Simulation summary

With DFT (PBEsol), we obtain for TaIrAl (I4mm) a formation energy per atom of -0.60 eV/atom.
Calculations on monoclinic Al₃Ga₂Se₈ (C2/m) with DFT (PBEsol) yield an average volume per atom of 21.6 A^3/atom.
Calculations on tetragonal Sn₅SSe₄ (I4/mmm) with DFT (r2SCAN) yield a lowest zone-center optical phonon frequency (negative if imaginary) of -90.11 cm⁻¹.
Calculations on orthorhombic TaV₂TiC₄ (Pmm2) with SOGGA yield a formation energy per atom of -0.65 eV/atom.
With DFT (r2SCAN), we obtain for BiGaSO6 (P312) a CBM effective mass of 0.71 m_0.
Calculations on CaYAuAg (F-43m) with DFT (r2SCAN) yield an a of 7.204 Å, a mass density of 7.707 g/cc and a mean nearest-neighbor separation of 3.119 Å.
With DFT (r2SCAN), we obtain for orthorhombic GaY₃O₆ (Cmc2₁) (under 12 GPa) an average volume per atom of 12.4 A^3/atom.
With DFT (r2SCAN), we obtain for monoclinic ThRbCsGeS₄ (P2/m) a formation energy per atom of -1.48 eV/atom.
Calculations on hexagonal Mn₃Ge (-0.75% uniaxial strain parallel to [0001]) with hybrid DFT (HSE06) yield an average volume per atom of 16.5 A^3/atom.
Calculations on Pt3S4TeSe (Cm) with rVV10 yield a formation energy per atom of -0.40 eV/atom.
Calculations on monoclinic NbTaSr₂O₇ (Cm) with MACE-MPA-0+D3(BJ) (machine-learned potential) yield a formation energy per atom of -3.09 eV/atom.
Calculations on monoclinic CdMg₃S₃Se (Cm) with DFT (r2SCAN) yield a CBM effective mass of 0.24 m_0.
Calculations on cubic CuNbTi₂ (Fm3̄m) with optB86b-vdW yield an average volume per atom of 15.5 A^3/atom.
With hybrid DFT (HSE06), we obtain for trigonal RhLiRbCsBr₆ (P3m1) (biaxial ε∥ = +1.5%, (112̄0) plane) a calculated energy band gap of 2.85 eV.
Calculations on zinc-blende ZnS (F4̄3m) (biaxial ε∥ = +0.8%, (110) plane) with DD-RSH-CAM yield a calculated energy band gap of 3.94 eV. In experiments on ZnS (sphalerite, F-43m), the band gap is 3.8 eV (p-type).
Calculations on Mg2ZrTi (P4mm) with DFT (r2SCAN) yield an a of 2.987 Å, a unit-cell parameter c of 9.561 Å, a mass density of 3.653 g/cc and a mean nearest-neighbor separation of 2.982 Å.